Calculated properties

r²SCAN run on Rb2Ti4H3F21 (P-1, #2) finished: electrons per atom (filled shells, F 2p) = 5.5, band centre from the valence band top (filled shells, F 2p) = -1.46 eV